Calculated properties

amorphous InGaZnO4 quenched at 3 K/ps, O atom (bonded to 1 In, 1 Ga and 1 Zn; 2.66 Å from the defect) at interstitial H (charge -1; as a hydroxyl; nearest metals Zn at 2.4 Å, Ga at 2.5 Å, In at 2.6 Å, In at 2.7 Å and Zn at 3.0 Å) / HSE06 on r2SCAN geometries (remark: such values missed their lab check; a learned potential made the glass; it may ionize in a larger cell; metals trap two of the electrons, and in HSE06 such forms are almost never as stable as charge +1; includes a lasting rearrangement of the glass) / electric quadrupole coupling constant C_Q of the O-17 nucleus: 2.46 MHz